[DFT (r2SCAN)] Rb3KZn2Sn2 in Pm: me* (4° from [10−1]) = 0.68 m0, electron m* (∥ b) = 0.75 m0, me* (6° from [101]) = 1.5 m0
[DFT (r2SCAN)] sibirskite (CaBO2(OH)): me* (20° from [10−1]) = 0.43 m0, me* (24° from [101]) = 0.58 m0, electron m* (∥ b) = 0.62 m0